{"formula": "BaCu3B2", "sg": "P6/mmm", "xc": "PET-MAD-S 1.6 (machine-learned potential)", "c44 [GPa]": 47.28, "ν_VRH": 0.328, "longitudinal sound velocity vl (polycrystalline) [km s⁻¹]": 4.902, "transverse acoustic velocity vT in polycrystalline form [km s⁻¹]": 2.480, "Debye temperature from elastic constants [K]": 346.4}
{"formula": "NiCoGe2Si2", "sg": "R3m, No. 160", "xc": "SevenNet-l3i5 (machine-learned potential)", "c44 [GPa]": 26.50, "ν_VRH": 0.406, "longitudinal sound velocity vl (polycrystalline) [km s⁻¹]": 5.257, "transverse acoustic velocity vT in polycrystalline form [km s⁻¹]": 2.088, "Debye temperature from elastic constants [K]": 292.0}
{"formula": "Ag2CdSiO4", "sg": "I-42m", "xc": "SevenNet-0 (machine-learned potential)", "c44 [GPa]": 5.89, "ν_VRH": 0.435, "longitudinal sound velocity vl (polycrystalline) [km s⁻¹]": 4.346, "transverse acoustic velocity vT in polycrystalline form [km s⁻¹]": 1.471, "Debye temperature from elastic constants [K]": 202.8}
{"formula": "NbRu2Pt", "sg": "P4/mmm, No. 123", "xc": "PET-OMat-S (machine-learned potential)", "c44 [GPa]": 196.4, "ν_VRH": 0.261, "longitudinal sound velocity vl (polycrystalline) [km s⁻¹]": 5.795, "transverse acoustic velocity vT in polycrystalline form [km s⁻¹]": 3.295, "Debye temperature from elastic constants [K]": 441.3}
{"formula": "SrZnSbH", "sg": "P3m1, No. 156", "xc": "MACE-MPA-0 (machine-learned potential)", "c44 [GPa]": 35.96, "ν_VRH": 0.226, "longitudinal sound velocity vl (polycrystalline) [km s⁻¹]": 3.984, "transverse acoustic velocity vT in polycrystalline form [km s⁻¹]": 2.369, "Debye temperature from elastic constants [K]": 281.9}
{"formula": "Cu2Au7", "sg": "P-31m, No. 162", "xc": "EAM (force field)", "c44 [GPa]": 30.51, "maximum zone-centre vibrational frequency of the computational cell [cm-1]": 162.7, "ν_VRH": 0.402, "longitudinal sound velocity vl (polycrystalline) [km s⁻¹]": 3.451, "transverse acoustic velocity vT in polycrystalline form [km s⁻¹]": 1.395, "Debye temperature from elastic constants [K]": 186.9}
{"formula": "LaRh2B2O", "sg": "I4/mmm", "xc": "MACE-MPA-0 (machine-learned potential)", "c44 [GPa]": 69.14, "ν_VRH": 0.317, "longitudinal sound velocity vl (polycrystalline) [km s⁻¹]": 5.984, "transverse acoustic velocity vT in polycrystalline form [km s⁻¹]": 3.095, "Debye temperature from elastic constants [K]": 442.8}
{"formula": "CsRb2ScP2O8", "sg": "P-3m1, No. 164", "xc": "SevenNet-l3i5 (machine-learned potential)", "c44 [GPa]": 23.14, "ν_VRH": 0.284, "longitudinal sound velocity vl (polycrystalline) [km s⁻¹]": 4.941, "transverse acoustic velocity vT in polycrystalline form [km s⁻¹]": 2.713, "Debye temperature from elastic constants [K]": 356.5}
{"formula": "LiHfIrGe", "sg": "F-43m, No. 216", "xc": "LDA", "c44 [GPa]": 113.5, "ν_VRH": 0.307, "longitudinal sound velocity vl (polycrystalline) [km s⁻¹]": 4.684, "transverse acoustic velocity vT in polycrystalline form [km s⁻¹]": 2.470, "Debye temperature from elastic constants [K]": 337.2}
{"formula": "Hf3VCN2", "sg": "I4mm, No. 107", "xc": "MACE-MPA-0 (machine-learned potential)", "c44 [GPa]": 115.6, "ν_VRH": 0.261, "longitudinal sound velocity vl (polycrystalline) [km s⁻¹]": 5.710, "transverse acoustic velocity vT in polycrystalline form [km s⁻¹]": 3.245, "Debye temperature from elastic constants [K]": 461.3}
{"formula": "CaMgAsH", "sg": "P4/nmm", "xc": "PET-OMAD-S (machine-learned potential)", "c44 [GPa]": 33.30, "ν_VRH": 0.200, "longitudinal sound velocity vl (polycrystalline) [km s⁻¹]": 5.270, "transverse acoustic velocity vT in polycrystalline form [km s⁻¹]": 3.226, "Debye temperature from elastic constants [K]": 407.0}
{"formula": "KMg4As3", "sg": "P4/mmm, No. 123", "xc": "PET-MAD-S 1.6+D3(BJ) (machine-learned potential)", "c44 [GPa]": 5.10, "ν_VRH": 0.268}
{"formula": "LaAgOSe", "sg": "P4/nmm", "xc": "MACE-MPA-0 (machine-learned potential)", "c44 [GPa]": 25.48, "ν_VRH": 0.300, "longitudinal sound velocity vl (polycrystalline) [km s⁻¹]": 3.958, "transverse acoustic velocity vT in polycrystalline form [km s⁻¹]": 2.114, "Debye temperature from elastic constants [K]": 258.5}
{"formula": "GaAl2As2Sb", "sg": "I-4m2, No. 119", "xc": "PET-OMat-S (machine-learned potential)", "c44 [GPa]": 42.52, "ν_VRH": 0.254, "Vickers hardness (empirical model) [GPa]": 5.065, "longitudinal sound velocity vl (polycrystalline) [km s⁻¹]": 4.896, "transverse acoustic velocity vT in polycrystalline form [km s⁻¹]": 2.812, "Debye temperature from elastic constants [K]": 314.7}
{"formula": "Ga2Al3P2Sb3", "sg": "R3m, No. 160", "xc": "PET-OMAD-S (machine-learned potential)", "c44 [GPa]": 26.53, "ν_VRH": 0.284, "Vickers hardness (empirical model) [GPa]": 4.564, "longitudinal sound velocity vl (polycrystalline) [km s⁻¹]": 4.841, "transverse acoustic velocity vT in polycrystalline form [km s⁻¹]": 2.657, "Debye temperature from elastic constants [K]": 301.1}
{"formula": "Ag2Cu5", "sg": "I4/mmm", "xc": "EAM (force field)", "c44 [GPa]": 63.88, "ν_VRH": 0.383, "longitudinal sound velocity vl (polycrystalline) [km s⁻¹]": 4.088, "transverse acoustic velocity vT in polycrystalline form [km s⁻¹]": 1.783, "Debye temperature from elastic constants [K]": 250.0}
{"formula": "ScAu2Sn", "sg": "P4/mmm, No. 123", "xc": "PET-OMat-S (machine-learned potential)", "c44 [GPa]": 32.73, "ν_VRH": 0.370, "longitudinal sound velocity vl (polycrystalline) [km s⁻¹]": 3.313, "transverse acoustic velocity vT in polycrystalline form [km s⁻¹]": 1.507, "Debye temperature from elastic constants [K]": 185.8}
{"formula": "Sc4HfNbCo6", "sg": "I4/mmm, No. 139", "xc": "SevenNet-0 (machine-learned potential)", "c44 [GPa]": 12.38, "ν_VRH": 0.430, "longitudinal sound velocity vl (polycrystalline) [km s⁻¹]": 4.576, "transverse acoustic velocity vT in polycrystalline form [km s⁻¹]": 1.606, "Debye temperature from elastic constants [K]": 219.5}
{"formula": "CsKLiBi", "sg": "R3m, No. 160", "xc": "PET-OMat-S (machine-learned potential)", "c44 [GPa]": 2.67, "ν_VRH": 0.222, "longitudinal sound velocity vl (polycrystalline) [km s⁻¹]": 1.922, "transverse acoustic velocity vT in polycrystalline form [km s⁻¹]": 1.148, "Debye temperature from elastic constants [K]": 105.8}
{"formula": "Mg3ZnIn2", "sg": "P4/mmm, No. 123", "xc": "PET-OMat-S (machine-learned potential)", "remark": "doubtful: it relaxed to a cell whose proportions differ from the given one's by over 8%", "c44 [GPa]": 11.29, "ν_VRH": 0.398, "longitudinal sound velocity vl (polycrystalline) [km s⁻¹]": 3.364, "transverse acoustic velocity vT in polycrystalline form [km s⁻¹]": 1.387, "Debye temperature from elastic constants [K]": 167.6}
{"formula": "MgPbHg2S4", "sg": "I-42m, No. 121", "xc": "PET-OMAD-S (machine-learned potential)", "c44 [GPa]": 6.75, "ν_VRH": 0.435, "longitudinal sound velocity vl (polycrystalline) [km s⁻¹]": 3.201, "transverse acoustic velocity vT in polycrystalline form [km s⁻¹]": 1.083, "Debye temperature from elastic constants [K]": 123.0}
{"formula": "ScAg5", "sg": "P4/mmm, No. 123", "xc": "MACE-MPA-0 (machine-learned potential)", "c44 [GPa]": 41.25, "ν_VRH": 0.372}
{"formula": "CeIrCoO6", "sg": "P312", "xc": "MACE-MPA-0 (machine-learned potential)", "c44 [GPa]": 41.69, "ν_VRH": 0.366, "longitudinal sound velocity vl (polycrystalline) [km s⁻¹]": 5.294, "transverse acoustic velocity vT in polycrystalline form [km s⁻¹]": 2.433, "Debye temperature from elastic constants [K]": 353.1}
{"formula": "KGaSi", "sg": "P63/mmc", "xc": "PET-MAD-S 1.6+D3(BJ) (machine-learned potential)", "c44 [GPa]": 19.24, "ν_VRH": 0.185, "longitudinal sound velocity vl (polycrystalline) [km s⁻¹]": 5.180, "transverse acoustic velocity vT in polycrystalline form [km s⁻¹]": 3.220, "Debye temperature from elastic constants [K]": 356.9}